| Formula | Space group | Case | Functional | Remark | Result |
|---|---|---|---|---|---|
| W | #223 | substitutional In dopant (12-fold site), site fraction 1/32 | DFT-r2SCAN | - | density of states N(E) averaged over approximately EF ± 0.4 eV 0.476 states/eV per atom |
| A15 Cr | - | - | AM05 | - | density of states N(E) averaged over approximately EF ± 0.4 eV 0.836 states/eV per atom |
| scandium ruthenium boride Sc2Ru6B | #225 | - | DFT-PBEsol | - | density of states N(E) averaged over approximately EF ± 0.4 eV 1.275 states/eV per atom |
| intermetallic Ca2SnBi4 | #139 | neutral Ca vacancy, calculated in a cell of 28 atoms | DFT-PBEsol | - | density of states N(E) averaged over approximately EF ± 0.4 eV 0.498 states/eV per atom |
| Bi2AsTe | #166 | - | r2SCAN+SOC | - | density of states N(E) averaged over approximately EF ± 0.4 eV 0.475 states/eV per atom |
| intermetallic NbW2Mo5 | #139 | neutral Nb-on-W antisite, calculated in a cell of 32 atoms | DFT-PBEsol | - | density of states N(E) averaged over approximately EF ± 0.4 eV 0.491 states/eV per atom |
| Ti6CuAl | P-6m2 | neutral Ti vacancy (site 2 of 2), 24-atom cell | r2SCAN-L | - | density of states N(E) averaged over approximately EF ± 0.4 eV 1.312 states/eV per atom |
| ordered Hf0.5Zr0.5In0.5Al0.5 | #99 | neutral Zr-on-Hf antisite, calculated in a cell of 32 atoms | DFT-HSE06 | - | density of states N(E) averaged over approximately EF ± 0.4 eV 0.524 states/eV per atom |
| tantalum ruthenium selenide Ta3RuSe8 | #8 | I-on-Se substitution (site 2 of 4), site fraction 1/16 | DFT-r2SCAN | doubtful: a reported test of magnetic order or of stability may not show what is said of it | density of states N(E) averaged over approximately EF ± 0.4 eV 0.291 states/eV per atom |
| Fe5Si3 | I4/mcm | Ge substituting for Si (next to 8 Fe and 2 Si), 1 in 12 | DFT-r2SCAN | - | density of states N(E) averaged over approximately EF ± 0.4 eV 0.536 states/eV per atom; spin polarization near the Fermi level -55.23 %; total magnetization of the cell 38.83 μB; largest local magnetic moment (spin contribution) 2.203 μB |
| intermetallic Ti3IrCo2 | #164 | Rh-on-Co substitution (site 2 of 3), site fraction 1/12 | DFT-PBEsol | - | density of states N(E) averaged over approximately EF ± 0.4 eV 0.999 states/eV per atom; spin polarization near the Fermi level 9.74 %; total magnetization of the cell 13.82 μB; largest local magnetic moment (spin contribution) 1.268 μB |
| CsCl-type PdCu | - | Pt-on-Cu substitution, 3.12% Pt-doped | r2SCAN+SOC | doubtful | density of states N(E) averaged over approximately EF ± 0.4 eV 0.979 states/eV per atom |
| ordered W0.875Mo0.125 | #166 | Ta-on-Mo substitution, site fraction 1/4 | AM05 | - | density of states N(E) averaged over approximately EF ± 0.4 eV 0.514 states/eV per atom |
| tantalum tungsten molybdenum nitride TaW4MoN6 | #187 | neutral C interstitial, calculated in a cell of 48 atoms | rMS-RPBEl | - | density of states N(E) averaged over approximately EF ± 0.4 eV 0.384 states/eV per atom |
| LaGaAl | P63/mmc | In substituting for Al, 1 in 8 | DFT-HSE06 | - | density of states N(E) averaged over approximately EF ± 0.4 eV 0.447 states/eV per atom |
| intermetallic Mo6PtAg | #200 | - | WC | - | density of states N(E) averaged over approximately EF ± 0.4 eV 0.939 states/eV per atom |
| Co3Al4 | R3m | - | DFT-r2SCAN | - | density of states N(E) averaged over approximately EF ± 0.4 eV 0.575 states/eV per atom; spin polarization near the Fermi level -41.66 %; largest local magnetic moment (spin contribution) 1.731 μB |
| tantalum aluminum silicide Ta5AlSi2 | #140 | Ge-on-Si substitution, 25% Ge-doped | LDA+SOC | - | density of states N(E) averaged over approximately EF ± 0.4 eV 0.280 states/eV per atom |
| intermetallic Ca2Ag5Zn5 | #47 | - | DFT-HSE06 | - | density of states N(E) averaged over approximately EF ± 0.4 eV 0.372 states/eV per atom |
| titanium tantalum nitride TiTaN | #156 | Zr-on-Ti substitution, 16.7% Zr-doped | HISS | - | density of states N(E) averaged over approximately EF ± 0.4 eV 0.232 states/eV per atom |
| titanium tin platinum selenide TiSnPt2Se8 | #156 | Sb-on-Sn substitution, site fraction 1/4 | r2SCAN+D3(BJ) | - | density of states N(E) averaged over approximately EF ± 0.4 eV 0.231 states/eV per atom |
| intermetallic MgIn4Ga4 | #139 | - | DFT-HSE06 | - | density of states N(E) averaged over approximately EF ± 0.4 eV 0.356 states/eV per atom |
| YbFe2 | P63/mmc | - | DFT-r2SCAN | 4f moments left out | density of states N(E) averaged over approximately EF ± 0.4 eV 0.944 states/eV per atom; spin polarization near the Fermi level -60.96 %; largest local magnetic moment (spin contribution) 2.380 μB |
| Sn3TeSeS2 | #2 | - | DFT-PBEsol | - | density of states N(E) averaged over approximately EF ± 0.4 eV 0.360 states/eV per atom; E_mix (ref. Sn3Te2S2 and Sn3Se2S2, both C2/m) 7.027 meV/atom |
| intermetallic TiNbZn4 | #216 | Cu-on-Zn substitution, site fraction 1/16 | DFT-HSE06 | doubtful: the cells may be in different spin or electronic states, so their differences needn't come from the stated change | density of states N(E) averaged over approximately EF ± 0.4 eV 0.381 states/eV per atom |
| intermetallic V6MoAl | #200 | neutral Al vacancy, calculated in a cell of 32 atoms | mBEEF | - | density of states N(E) averaged over approximately EF ± 0.4 eV 1.217 states/eV per atom |
| hafnium silicide Hf2Si | #140 | - | DFT (LDA) | - | density of states N(E) averaged over approximately EF ± 0.4 eV 0.481 states/eV per atom |
| lanthanum nickel germanide LaNi6Ge4 | #187 | In-on-Ge substitution (9-fold site), site fraction 1/12 | DFT-r2SCAN | - | density of states N(E) averaged over approximately EF ± 0.4 eV 0.574 states/eV per atom |
| MoW2Ni3P3 | Amm2 | - | BEEF-vdW | - | density of states N(E) averaged over approximately EF ± 0.4 eV 0.638 states/eV per atom; E_mix (ref. WNiP and MoNiP, both P-62m) -2.539 meV/atom |
| intermetallic MgGa3 | #221 | neutral Ga vacancy, calculated in a cell of 32 atoms | r2SCAN-L | doubtful | density of states N(E) averaged over approximately EF ± 0.4 eV 0.399 states/eV per atom |
| intermetallic MgLaSn2 | #121 | Sr-on-La substitution (12-fold site), site fraction 1/8 | N12 | - | density of states N(E) averaged over approximately EF ± 0.4 eV 0.417 states/eV per atom |
| PtNi3Al4 | I4/mmm | neutral Ni vacancy (next to 8 Al, 5 Ni and 1 Pt), 32-atom cell | DFT-r2SCAN | - | density of states N(E) averaged over approximately EF ± 0.4 eV 0.413 states/eV per atom |